DFT results

Compound, Symmetry, Theory, Reflectance (λ = 450 nm) [%], Reflectance (λ = 550 nm) [%], Reflectance (λ = 633 nm) [%], Reflectance (λ = 650 nm) [%]
TiRuIr2, P4/mmm, DFT-r2SCAN, 68, 61, 57, 57
ScMgNiPt, F-43m, DFT-r2SCAN, 37, 49, 58, 60
CaTcIrSi2, I-4m2, DFT-r2SCAN, 43, 48, 49, 50
SrCaSnN, Cmcm, DFT-r2SCAN, 38, 42, 47, 48
Sc4Ir3Ag, P4/mmm, DFT-r2SCAN, 34, 50, 61, 62
Ti3Co4In, P4/mmm, DFT-r2SCAN, 55, 53, 55, 54
6H-perovskite NaBa3Ru2O9, -, DFT-r2SCAN, 24, 22, 16, 16
Sr2Ca2Zn, I4/mmm, DFT-r2SCAN, 45, 71, 75, 76
Y3RuIn, Fmmm, DFT-r2SCAN, 51, 52, 53, 54
BiNiSe, P3m1, r2SCAN+rVV10, 59, 62, 55, 54
TlPdTeO6, P-31c, DFT-r2SCAN, 26, 17, 19, 17
CaAgSn2S4, P2/m, DFT-r2SCAN, 28, 29, 32, 33
Fe5Co, Cmmm, DFT-r2SCAN, 51, 52, 54, 55
Ir3PdGe4, Pm, DFT-r2SCAN, 47, 45, 46, 46
CaCo3B2, P6/mmm, DFT-r2SCAN, 42, 42, 48, 48
Hf2NiN, Cmcm, DFT-r2SCAN, 45, 45, 47, 49
Sr3Rh4Al12, P6_3/mmc, DFT-r2SCAN, 52, 47, 43, 43
Ru5ZnAl6, Immm, DFT-r2SCAN, 44, 50, 50, 50
Nb4RuPt3, Pmmm, DFT-r2SCAN, 60, 60, 58, 58
AcAu3Si, I4mm, DFT-r2SCAN, 56, 65, 76, 77
CaRuPdSi2, I-4m2, DFT-r2SCAN, 44, 46, 55, 55
V2C, Pnma, DFT-r2SCAN, 54, 56, 57, 57
NpPd2Si2, I4/mmm, DFT-r2SCAN, 41, 49, 54, 55
Y2PtAg, P2_1/m, DFT-r2SCAN, 44, 49, 54, 57